Simulation summary

compound & space group & system & method & remark & computed electronic band gap [eV] & measured \\
\hline
Ag7Cu3 & P4/mmm & (101) surface, 8.5 Å film & HSE & - & 0.0 & - \\
(110) cubic HfFe$_{2}$Ge surface & Fm$\bar{3}$m & 8.4 Å thick film & GGA-PBEsol & - & 0.0 & - \\
(100) tetragonal MgY$_{2}$Cu$_{2}$ surface & P4/mbm & 7.6 Å thick film & HSE & - & 0.0 & - \\
(100) orthorhombic Mn$_{3}$Ga$_{2}$Al surface & Cmmm & 5.7 Å thick film & HISS & - & 0.0 & - \\
AlB3N2P2 & Cm & - & evGW0@r2SCAN & - & 2.8 & - \\
HfTi2O & - & (100) film, about 9 Å thick (on the ordered crystal's own axes), with Ge for the outermost Ti & HSE & - & 0.0 & - \\
monoclinic Mg$_{4}$AuCu$_{2}$Al & C2/m & - & HISS & - & 0.0 & - \\
B2 YAl & - & - & r2SCAN-L & - & 0.0 & - \\
wurtz-stannite Cu$_{2}$HgSiS$_{4}$ & - & - & HSE & - & 1.7 & - \\
rhombohedral In$_{3}$Ga$_{2}$P$_{2}$Sb$_{3}$ & R3m & - & HSE & - & 0.0 & - \\
(11$\bar{2}$0) rhombohedral Hf$_{2}$ZrTiN$_{4}$ surface & R$\bar{3}$m & 6.3 Å thick film & PBEsol+DMFT & - & 0.0 & - \\
orthorhombic Sc$_{5}$Sb$_{3}$AsS & Imm2 & - & r²SCAN & - & 0.0 & - \\
(110) tetragonal NaAuC$_{2}$ surface & P4/mmm & 13.1 Å thick film & GGA-PBEsol & - & 1.2 & - \\
(11$\bar{2}$0) trigonal BaGeOsO$_{6}$ surface & P312 & 7.7 Å thick film & HSE & - & 2.2 & - \\
SrFeRhAs2 & I-4m2 & (100) surface, 7.9 Å film & HSE & - & 0.0 & - \\
KGeVCl6 & P312 & (11-20) surface, 9.8 Å film & r²SCAN & - & 0.4 & - \\
(010) monoclinic CdHgZn$_{2}$Te$_{4}$ surface & Cm & 4.4 Å thick film & HSE & - & 3.0 & - \\
rhombohedral Bi$_{2}$SbTe & R$\bar{3}$m & - & HSE & - & 0.0 & - \\
(010) orthorhombic Co$_{3}$Si surface & Cmcm & 11.0 Å thick film & HSE & - & 0.0 & bulk Co3Si (phase not stated): band gap 0 eV (metallic, no gap) \\
orthorhombic Au$_{3}$TaSe$_{2}$S$_{2}$ & Cmm2 & - & HSE & - & 1.3 & - \\
(010) monoclinic Tl$_{5}$Cl$_{3}$Br$_{2}$ surface & C2/m & 6.6 Å thick film & HSE & - & 3.6 & - \\
(11$\bar{2}$0) hexagonal AgAuAl$_{2}$O$_{4}$ surface & P$\bar{6}$m2 & 7.2 Å thick film & GGA-PBEsol & - & 0.5 & - \\
(110) triclinic FrGaSSe surface & P$\bar{1}$ & 10.6 Å thick film & TASK & - & 4.0 & - \\
VRuGa & I4mm & - & HSE & - & 0.0 & - \\
tetragonal CrCuAl & P4/nmm & - & HSE12s & - & 0.0 & - \\
trigonal Al$_{3}$Pt$_{2}$ & P$\bar{3}$m1 & - & HSE12 & - & 0.0 & - \\
(10$\bar{1}$0) hexagonal Nb$_{2}$CrFe$_{3}$ surface & P6$_{3}$/mmc & 4.2 Å thick film & PBEsol+DMFT & - & 0.0 & - \\
monoclinic SrY$_{2}$F$_{8}$ & C2 & - & HSE & - & 8.9 & - \\
Ge3Te4 & C2/m & - & LDA & - & 0.0 & - \\
(110) monoclinic Rb$_{4}$Hg$_{2}$O surface & C2/m & 4.1 Å thick film & r²SCAN & - & 0.0 & - \\
trigonal H$_{2}$CoO$_{2}$ & P$\bar{3}$m1 & - & HSE & doubtful: the run may have ended in a false, metastable or unconverged electronic or spin state & 0.0 & - \\
(010) orthorhombic CuPtSb surface & Cmce & 12.0 Å thick film & GGA-PBEsol & - & 0.0 & - \\